HSE06 predicts that the (10-10) surface of Ti3Pd4In2 [P-3m1] (3.8 Å film) has a magnetic moment per atom of 0.44 Bohr magnetons per atom.